Q: What does HSE06 (partly with r2SCAN force constants) + T-matrix give for a vacancy on O's site in alpha-Ga2O3 (R-3c) (charge +2) (remark: not checked against measurements; the defect's scattering is probably a little low; a charged defect's resonance can depend on the cell's size; the change in the bonds probably reaches beyond the atoms calculated; a lower structure may have been missed; this charge state may not be the stable one)?
A: The lowest-lying phonon scattering resonance frequency, phase-shift derived, sharp or broad is 3.3 THz.

Q: What does PBEsol (partly with r2SCAN force constants) + T-matrix give for C on In's site in zinc-blende InP (F-43m) (charge -1, C relaxed off the site) (remark: not checked against measurements; the defect's scattering is probably a little low; a charged defect's resonance can depend on the cell's size; rough, as its electronic state depends on the k-points; the force constants are rough)?
A: The lowest-lying phonon scattering resonance frequency, phase-shift derived, sharp or broad is 2.8 THz.

Task: estimate the PBEsol (partly with r2SCAN force constants) + T-matrix result for the Mg interstitial in zinc-blende BP (charge +2) (remark: not checked against measurements; from a small supercell, whose images affect the defect strongly).
Answer: lowest-lying phonon scattering resonance frequency, phase-shift derived, sharp or broad 11 THz

Q: What does r2SCAN + T-matrix give for a substitutional vanadium impurity at the Mg site in MgO (Fm-3m) (charge +1, 2 unpaired electrons) (remark: not checked against measurements; the defect's scattering is probably a little low; a charged defect's resonance can depend on the cell's size; leaves out scattering by the defect's spin or reorientation)?
A: The lowest-lying phonon scattering resonance frequency, phase-shift derived, sharp or broad is 13 THz.